Computed values

## freestanding ZrO2 membrane with (010) faces and 6 cation layers, derived from the centrosymmetric Pbcn polymorph, indexed on a 5.0 × 5.6 × 5.2 Å cell, bare
HSE06 on r2SCAN+rVV10 geometries results
remark: not checked against measurements; the Pbcn crystal isn't quite a minimum; the film left that phase as it relaxed, and what it became depends on the search; the k-mesh can miss a band edge
ionisation energy (mean of both faces): 8.27 eV
electron affinity (mean of both faces): 3.30 eV
calculated band gap (counting any surface states): 4.97 eV

## free-standing (211) slab of antipolar orthorhombic (Pbca) HfO2 with 3 cation layers, indexed on a 10.0 × 5.2 × 5.0 Å cell, bare
one-shot HSE06 on r2SCAN+rVV10 orbitals and geometries results
remark: this method missed its lab check; the k-mesh can miss a band edge
ionisation energy (from the bulk band edge, mean of both faces): 8.36 eV

## vacuum-separated Hf0.5Zr0.5O2 (-111) slab containing 8 cation layers and constructed from the monoclinic structure (space group P21/c), Hf and Zr in alternate planes, with 4 × (O replaced by 2 F) on each face per 44 Å² cell
one-shot HSE06 on r2SCAN+rVV10 orbitals and geometries results
remark: this method missed its lab check; the k-mesh can miss a band edge
ionisation energy (from the bulk band edge, face with the higher vacuum level): 10.66 eV
ionisation energy (from the bulk band edge, face with the lower vacuum level): 10.34 eV